Computed values

## trisodium orthovanadate (#74)
DFT-r2SCAN results
density: 2.51 g/cm³
energy above competing phases: 39 meV/atom
cohesive energy: 4.71 eV/atom
measured: Na3VO4 (cubic): density 2.722 g/cm³

## niobium triselenide (#11)
r²SCAN+rVV10 results
density: 6.30 g/cm³
energy above competing phases: -23 meV/atom
cohesive energy: 4.52 eV/atom
states at Fermi level: 0.17 per eV per atom
measured: NbSe3 (monoclinic, Pm): density 6.406 g/cm³

## Y2Mg3Ge3O12 (I41/acd)
DFT-r2SCAN results
density: 4.83 g/cm³
energy above competing phases: 7 meV/atom
cohesive energy: 5.72 eV/atom

## Ti₈O₂N₃ (#12)
DFT-r2SCAN results
density: 5.10 g/cm³
energy above competing phases: 73 meV/atom
cohesive energy: 6.22 eV/atom
states at Fermi level: 0.57 per eV per atom

## potassium molybdenum oxide (K₃Mo₄O₁₂) (#12)
r²SCAN+U results
density: 3.35 g/cm³
energy above competing phases: 20 meV/atom

## tin tantalum sulfide (SnTaS₄) (#156)
DFT-r2SCAN results
density: 5.27 g/cm³
energy above competing phases: 64 meV/atom
cohesive energy: 4.62 eV/atom

## potassium nickel aluminum oxide (KNi₂AlO₆) (#63)
r²SCAN+U results
density: 3.60 g/cm³
energy above competing phases: -6 meV/atom

## scandium vanadium carbide (Sc₃V₆C₈) (#162)
DFT-r2SCAN results
density: 4.92 g/cm³
energy above competing phases: -16 meV/atom
cohesive energy: 6.62 eV/atom
states at Fermi level: 0.16 per eV per atom

## scandium aluminum selenide (ScAl₂Se₄) (#166)
vdW-DF-cx results
density: 4.14 g/cm³
energy above competing phases: 92 meV/atom
states at Fermi level: 0.39 per eV per atom

## zincblende magnesium telluride
r²SCAN+rVV10 results
density: 3.78 g/cm³
cohesive energy: 3.19 eV/atom
measured: MgTe (phase not stated): cohesive energy 132 kcal/mol (four-coordinate structure); MgTe (wurtzite, P63mc): density 3.85 g/cm³

## Ir2Si (P-62m), no spin
DFT-r2SCAN results
density: 16.43 g/cm³
cohesive energy: 6.65 eV/atom
states at Fermi level: 0.764 per eV per atom
measured: Ir2Si (Pnma): density 17.066 g/cm³ (X-ray)

## Ge₃Se₄Br₄ (#111)
r²SCAN+rVV10 results
density: 3.77 g/cm³
energy above competing phases: 49 meV/atom
cohesive energy: 3.05 eV/atom

## titanium diphosphate (#14)
DFT-r2SCAN results
density: 2.85 g/cm³
energy above competing phases: -80 meV/atom
cohesive energy: 5.83 eV/atom
measured: TiP2O7 (cubic, Pa-3): density 3.106 g/cm³ (x-ray data)

## intermetallic Zr₃Ru₄Al₁₂ (#63)
DFT-r2SCAN results
density: 5.54 g/cm³
energy above competing phases: 22 meV/atom
cohesive energy: 5.18 eV/atom
states at Fermi level: 0.31 per eV per atom

## ZnInAsSe₃ (#31)
r²SCAN+rVV10 results
density: 5.12 g/cm³
energy above competing phases: 207 meV/atom
cohesive energy: 2.95 eV/atom

## calcium rhenium oxide (Ca₂Re₂O₇) (#36)
DFT-r2SCAN results
density: 6.86 g/cm³
energy above competing phases: 27 meV/atom
cohesive energy: 5.89 eV/atom